Simulation summary

r2SCAN+rVV10 predicts that the reaction P-O + CH3OH → P-OCH3 + H-O of one molecule with one P-O bond in borophosphosilicate glass with three B and two P to 14 Si (modelled as Si28B6P4O75) (at one 1.56 Å bond picked for a low transition state, with the attacked P bonded to 4 O, and the leaving O to 1 P and 1 Si at an angle of 147° to the bond, before the molecule comes) (remark: the glass is a bond-switching model) has a Bader charge of the attacked P of 3.77 e and a Bader charge of the leaving O of -1.61 e.